Computed values

## clean Si0.25Ge0.75(001)(2×1), band of the Si-H stretch of SiH bonded to two Ge and Si (one mode per cell) at the reacting site after the step PH3(g) → PH2* + H* (at the two atoms of one dimer (bare Si and bare Si)), cell area 2.5 nm²
r²SCAN+rVV10 results
remark: not checked against measurements; the product may have lower forms
infrared intensity (per cell, field normal to the surface): 13 km/mol

## H-transfer step from adsorbed NH2N to the Ir(100) surface, NH2N* → NHN* + H*
optB88-vdW//rev-vdW-DF2 results
remark: not checked against measurements
reaction energy (each species adsorbed separately): -0.57 eV

## the reaction Al(CH3)2F* → Al(CH3)F* + CH3* on Al-terminated Ni2Al3(10-11)
RPBE//rev-vdW-DF2 results
remark: this method puts whole depositions too far uphill
reaction energy (each species adsorbed separately): -0.23 eV

## TiCl4* dissociation into TiCl3* and Cl* on Al-terminated Al3Ti(110) with 17.9 preadsorbed Ti atoms per nm², surface cell area 1.4 nm²
harmonic transition-state theory on rev-vdW-DF2 results
remark: this method missed its lab check on clean surfaces' barriers; the surface itself rearranges; the program warned about an electronic state; it may split as it lands; may be too fast, as any rise to the separated fragments isn't counted
log10 of the forward rate constant in s⁻¹ (200 °C): 12.2
log10 of the forward rate constant in s⁻¹ (300 °C): 12.3
log10 of the forward rate constant in s⁻¹ (400 °C): 12.3

## Ru(dmbd)(CO)3* → Ru(CH3C(CH2)C(CH2)CH2)(CO)3* + H* on Ru(10-15) with 5.9 NH nm⁻² preadsorbed, 1.69 nm² cell, dmbd: 2,3-dimethylbutadiene
rev-vdW-DF2 results
remark: the barrier may be far too high, as the path may not begin at the reactant's lowest pose; the layer rearranges into a higher form than its reference, and a lower one may exist; the search may have missed a lower arrangement of the layer; further bonds break past the saddle
C-H distance in the transition state (breaking bond): 1.46 Å
magnitude of the transition state's imaginary frequency (rigid slab): 708 cm-1
net Bader charge on the adsorbate in the transition state: -1.35 e
zero-point correction to the forward barrier: -0.17 eV

## the aqueous cleavage of the Hf-O bond of Hf(OH)3-OHf(OH)3 (a cluster model of HfO2) by acid hydrolysis with H3O⁺, 6 further explicit waters, etchant at 1 mol/L, hydrolysis
PBE0-D3(BJ)/SMD//B3LYP-D4 results
remark: this method missed its lab check; includes the metal's uptake of water; the metal may hold too few waters; forms with a further bridge, which can be much lower, were left out
Gibbs energy of the reactant complex relative to the separated reactants (25 °C): -126.5 kJ/mol
Gibbs energy of the transition state relative to the separated reactants (Hf-O breaks, 25 °C): -62.8 kJ/mol
Gibbs energy of the product complex relative to the separated reactants (25 °C): -94.9 kJ/mol

## amorphous indium-zinc oxide (1:2 In:Zn), O atom (bonded to 4 In; 3.48 Å from the defect) at an O vacancy holding two H (charge +2; as one H on metal and a hydroxyl; the missing O was bonded to 2 In and 2 Zn; nearest metals In at 2.1 Å, Zn at 2.1 Å, Zn at 2.4 Å, In at 2.8 Å and Zn at 3.0 Å)
HSE06 on r²SCAN geometries results
remark: such values missed their lab check; a learned potential made the glass
quadrupole coupling C_Q of ¹⁷O: 2.06 MHz

## amorphous gallium-zinc oxide (1:5 Ga:Zn), Ga atom (bonded to 4 O; 3.84 Å from the defect) at interstitial H (charge -1; as a hydroxyl; nearest metals Ga at 2.4 Å, Zn at 2.4 Å, Zn at 2.8 Å, Zn at 3.0 Å and Zn at 3.1 Å)
HSE06 on r²SCAN geometries results
remark: such values missed their lab check; a learned potential made the glass; metals trap two of the electrons, and in HSE06 such forms are almost never as stable as charge +1; includes a lasting rearrangement of the glass
quadrupole coupling C_Q of ⁷¹Ga: 21.2 MHz

## amorphous indium-gallium oxide (3:1 In:Ga), O atom (bonded to 2 In and 1 Ga at 1.78 to 2.18 Å), defect-free quenched configuration #6
r2SCAN meta-GGA results
remark: such values missed their lab check; a learned potential made the glass
quadrupole coupling C_Q of ¹⁷O: 5.91 MHz
field-gradient asymmetry η: 0.21

## GaAlAs2 (P-4m2) at a substitutional Si doping level of 1.4×10²¹/cm³ (6.25% of As positions), atomically ordered alloy, neutral dopants on a regular lattice, r2SCAN cell of the dopant-free crystal, SOC off
TASK on r²SCAN geometries results
remark: not checked against measurements
shift of the valence band edge on doping (aligned at the host's cores): 0.234 eV
spectral weight kept by the valence band edge: 91 %
share of the valence band edge on Si: 8.9 %
shift of the conduction band edge on doping (aligned at the host's cores): 0.131 eV
spectral weight kept by the conduction band edge: 98 %
share of the conduction band edge on Si: 1.8 %

## amorphous gallium-zinc oxide (2:1 Ga:Zn), O atom (bonded to 2 Ga and 1 Zn; 3.50 Å from the defect) at an O vacancy with one H 3.5 Å away (charge -1; as H on metal; the missing O was bonded to 2 Ga and 1 Zn; the metals nearest to the vacant site are Ga at 1.3 Å, Ga at 1.8 Å, Zn at 2.1 Å, Ga at 3.2 Å and Ga at 3.5 Å)
HSE06 on r²SCAN geometries results
remark: such values missed their lab check; a learned potential made the glass; metals trap two of the electrons
quadrupole coupling C_Q of ¹⁷O: 3.16 MHz

## thermal ALD of TiN on N/Ti-terminated TiN(100) from Ti(N(CH3)2)3Cp, then NH3, doses: 10 Pa for 2 s then 100 Pa for 10 s, with 5 s purges
a mean-field microkinetic model on rev-vdW-DF2 (worse than guessing on published processes) results
remark: this model missed its lab check; the model lacks some of a nitride's states, so a lack of growth may be false; growth from the precursor alone may be false; the model has no sink for the precursor's carbon, so any that stays limits growth; no growth of TiN; that may be false, as this functional puts deposition too far uphill
net N growth per cycle (100 °C): 0.00 atoms/nm²
net Ti growth per cycle (100 °C): 0.00 atoms/nm²
net N growth per cycle (200 °C): 0.00 atoms/nm²
net Ti growth per cycle (200 °C): 0.00 atoms/nm²
net N growth per cycle (300 °C): 0.054 atoms/nm²
net Ti growth per cycle (300 °C): 0.054 atoms/nm²

## Ag_5 on clean Ge(100)-p(2×2) with buckled dimers, most stable structure located, not reacted with the substrate
rev-vdW-DF2 results
remark: the same calculation in r2SCAN+rVV10 missed its lab check; may include a change of the surface itself; an atom lies within the surface
energy to detach one atom as an isolated adatom: 0.33 eV

## OH-terminated Si(111) (one OH per surface Si atom), band of the O-H stretch of OH bonded to Si (5 modes per cell) at the reacting site before the step O-H* + MoO2Cl2 → O-MoO2Cl* + HCl, cell area 1.2 nm²
r²SCAN+rVV10 results
remark: an idealized termination
mean length of the stretching bonds: 0.964 Å
Cartesian force constant between the bond's two atoms (along the bond): 48.8 eV/Å²

## monoclinic HfO2 [P21/c, #14], complex formed by a substitutional sulfur impurity at the oxygen site and a substitutional zirconium impurity at the hafnium site, charge +1, spin 1/2, on the O site with 3 Hf at a mean 2.08 Å, about C1 symmetry, nucleus: O with 3 Hf at 2.06 to 2.23 Å and 1 S at 2.35 Å, 2.35 Å from the atom with the most spin
HSE06 hybrid DFT results
remark: this charge is never the stable one
isotropic ¹⁷O hyperfine coupling a: -53.2 MHz
axial ¹⁷O hyperfine coupling b (A∥ = a + 2b): -45.8 MHz
quadrupole coupling eQVzz/h of ¹⁷O: -3.17 MHz
field-gradient asymmetry η: 0.31
net spin on the atom (in its Voronoi cell): 0.272 electrons
net s spin on the atom (in its PAW sphere): 0.008 electrons

## Si0.5Ge0.5(100)-(2×1):H with one H per dimer atom, adsorbed product of the step Si-H* + ZrCl4 → Si-ZrCl3* + HCl, θ = 0.82 nm⁻²
r²SCAN on r²SCAN+rVV10 geometries results
remark: one random arrangement of the alloy; the product may have lower forms
shift of the vacuum level by the adsorbate (relative to the adsorbate-free surface): 0.16 eV

## rhombohedral BaTiO3 [R3m, #160], substitutional sodium impurity at the titanium site
HSE06 hybrid DFT results
distance from the Na atom to its nearest neighbour, O (charge 0): 2.07 Å
displacement of the Na atom from the lattice site (charge 0): 0.13 Å
distance from the Na atom to its nearest neighbour, O (charge -1): 2.21 Å
displacement of the Na atom from the lattice site (charge -1): 0.21 Å
distance from the Na atom to its nearest neighbour, O (charge -3): 2.22 Å
displacement of the Na atom from the lattice site (charge -3): 0.18 Å

## m-ZrO2, complex formed by a substitutional nitrogen impurity at the oxygen site and a substitutional yttrium impurity at the zirconium site, charge +1, spin 1/2, on the O site with 3 Zr at a mean 2.09 Å, about C1 symmetry, nucleus: Y with 6 O at 2.17 to 2.32 Å and 1 N at 3.02 Å, part of the defect, 3.02 Å from the atom with the most spin
DD-PBE0 on HSE06 geometries results
remark: the isotropic part lacks core polarization
isotropic ⁸⁹Y hyperfine coupling a: 0.07 MHz
axial ⁸⁹Y hyperfine coupling b (A∥ = a + 2b): -0.09 MHz

## ZrO2 with the monoclinic P21/c structure, Ba acceptors on 6.25% of the cation sublattice, O-site vacancies (3.12%) providing charge compensation, coherent with the (111) plane of the polar phase at 0% biaxial strain, in its own most stable orientation, one SQS supercell (Zr30Ba2O62)
DFT (PBEsol) results
remark: not checked against measurements; the monoclinic phase is strongly distorted
energy relative to the polar Pca21 film: 42.9 meV per formula unit

## Br/InP(110) with 4.1 Br atoms nm⁻² adsorbed on the originally clean surface, 1.47 nm² surface cell
HSE06//r²SCAN+rVV10 results
remark: a rebuilt layer, which a real surface needn't reach; r2SCAN+rVV10 missed its lab check on level shifts
shift of the vacuum level from the unmodified surface (against the potential deep in the slab): 1.08 eV

## Si4O5N2 on (001) silicon, Si dangling bond (backed by three Si, a model of the Pb1 centre) with As in place of the Si near the interface, 1.1 Å from interface 2 on the Si side
HISS results
remark: one site in one model; shallow levels aren't counted
stable charge across the gap of Si: 0.00 e

## pristine Cu(111), surface Cu atom (bonded to 9 Cu, and to N of the adsorbate; 0.2 Å above the adsorbate-free surface's top heavy atom) beside intact adsorbed (3-dimethylaminopropyl)dimethylindium, θ = 1.14 nm⁻²
r²SCAN ΔSCF on r²SCAN+rVV10 geometries results
remark: its lab check passed, but had no case like this; partly dissociated, with a bond stretched by over 18%; at best metastable, as a reacted form is lower
core-level Cu 2p3/2 binding energy (from the Fermi level, calibrated to one measured line): 932.42 eV
core-level Cu 2p3/2 binding-energy shift (relative to the substrate's own line): -0.38 eV
initial-state part of the Cu 2p3/2 shift (relative to the substrate's own line): -0.35 eV
final-state (screening) part of the Cu 2p3/2 shift (relative to the substrate's own line): -0.03 eV

## wurtzite BeO, complex formed by a substitutional lithium impurity at the beryllium site and the oxygen vacancy, ground-state structure at each charge state q
DD-r²SCAN results
remark: not checked against measurements
transition level above valence band (+1/0): 5.68 eV
pressure coefficient of the transition level's height above the valence band (+1/0): -17 meV/GPa
pressure coefficient of the transition level's depth below the conduction band (+1/0): 68 meV/GPa

## amorphous In-Ga-Zn oxide (In:Ga:Zn = 3:2:1), Ga atom (neighbours O at 1.82, 1.86 and 2.00 Å; nearest metal Zn at 2.55 Å; 1.9 Å from the defect) with the most spin in its sphere at an O vacancy holding one H (charge 0; as H on metal; the missing O was bonded to 1 In, 1 Ga and 2 Zn; nearest metals Zn at 1.9 Å, Ga at 1.9 Å, Zn at 2.4 Å, In at 2.4 Å and Ga at 2.6 Å)
LAK on r²SCAN geometries results
remark: a learned potential made the glass; this form is never the stable one in HSE06
net s spin on the atom (in its PAW sphere): 0.102 electrons
net p spin on the atom (in its PAW sphere): 0.122 electrons
net d spin on the atom (in its PAW sphere): 0.008 electrons

## cubic PtAl2 [Fm-3m, #225], unsupported 1.46-nm-thick nanosheet with (110) faces, made, 7-layer slab
r2SCAN meta-GGA results
relaxed interlayer spacing (layers 1 and 2 from the top): 1.991 Å
relaxed interlayer spacing (layers 2 and 3 from the top): 2.081 Å
relaxed interlayer spacing (layers 3 and 4 from the top): 2.085 Å

## hydroxylated wurtzite ZnO(10-10), with 3.0 terminal OH, 3.0 bridging OH and 3.0 H2O per nm², surface O atom (bonded to Mo of the adsorbate; accepting an H bond from O; 2.0 Å above the adsorbate-free surface's top heavy atom) beside reacted MoF6 (turned into F6MoO (with O from the slab, on Zn)), coverage 0.75 per nm²
r²SCAN+rVV10 results
remark: other products may be lower
bond length O-Mo (to the adsorbate): 1.68 Å
hydrogen-bond length from H to its acceptor (accepted from O): 1.86 Å

## 4H-SiC [P63mc, #186], interstitial ruthenium atom, total magnetic moment 0 μB for q = 0 and 1 μB for q = -1
r2SCAN meta-GGA results
remark: one charge is never the lowest (negative U); this method missed its lab check
transition level above valence band (0/-1): 1.72 eV
transition level below conduction band (0/-1): 0.88 eV

## aqueous-phase reaction between HCl and Sn(OH)3(OSnF3) forming SnF3Cl and Sn(OH)4, 1 M undissociated species in pure water, implicit solvent only
r²SCAN-D4/SMD//B3LYP-D4 results
remark: checked against only a few measurements
Gibbs energy of reaction at 25 °C: -48.9 kJ/mol

## the reaction CH3OH* + Cl* → CH3O* + HCl* on Rh(211) precovered with 5.6 Cl per nm², 1.07 nm² cell
RPBE//rev-vdW-DF2 results
remark: the clean surface's value is doubtful
energy of the transition state less that on the clean surface, both relative to the gas: 1.22 eV

## tetragonal (P42/nmc) Hf0.5Zr0.5O2 with Ge on 6.25% of the cation sites and Ce on 6.25% of the cation sites, stress-free, one quasi-random Hf14Zr14Ge2Ce2O64 cell
r²SCAN+rVV10 results
remark: this method missed its lab check; functionals disagree widely
mean static permittivity (at fixed strain): 32.4
lowest principal static permittivity (at fixed strain): 27.6
middle principal static permittivity (at fixed strain): 31.5
highest principal static permittivity (at fixed strain): 38.0

## a-InGaZnO (In:Ga:Zn = 5:1:6), Zn atom (bonded to 4 O; to 5 O without the defect; 3.87 Å from the defect) at an O vacancy holding one H (charge +1; as H on metal; the missing O was bonded to 2 In and 2 Zn; nearest metals Zn at 2.0 Å, In at 2.1 Å, In at 2.1 Å, Ga at 3.7 Å and Ga at 3.7 Å)
r2SCAN meta-GGA results
remark: not checked against measurements; a learned potential made the glass; includes a lasting rearrangement of the glass; without the cell's charged background, about 0.2 eV higher per unit of positive charge; with the core hole its sign may differ
initial-state Zn 1s binding-energy shift (relative to its element's mean in the defect-free film): 0.09 eV
initial-state Zn 1s binding-energy shift (relative to the same atom without the defect): 0.06 eV

## insertion reaction TiF4 + SiHCl → Ti(SiHClF)F3 in the gas phase
ωB97M-V//ωB97X-D3(BJ) results
remark: this method missed its lab check on transition metals' reaction enthalpies
reaction enthalpy at 298 K: -117.7 kJ/mol
Gibbs energy of reaction at 100 °C and 1 bar: -66.1 kJ/mol
Gibbs energy of reaction at 200 °C and 1 bar: -51.1 kJ/mol
Gibbs energy of reaction at 300 °C and 1 bar: -36.1 kJ/mol
Gibbs energy of reaction at 400 °C and 1 bar: -21.1 kJ/mol